Bi3InO6 (Cmc21) by G0W0 from r2SCAN → theoretical G₀W₀ quasiparticle band gap 3.31 eV
GaBiSe₃ (Ama2) by G0W0 from r2SCAN → theoretical G₀W₀ quasiparticle band gap 2.04 eV